With r2SCAN+rVV10, we obtain for a near-interfacial H_i defect in the a-Al2O3/single-layer WSe2 heterostructure (0.4 Å into the monolayer WSe2 from interface 2, bonded to 1 O at charge +1, bonded to 1 Al at charge -1) (remark: one site in one model; includes a wider rearrangement of the stack; not converged with the cell's size; its depth differs with its charge; the same calculation in HSE06 missed its lab check) a transition level above valence band of monolayer WSe2 (+1/-1) of 1.04 eV.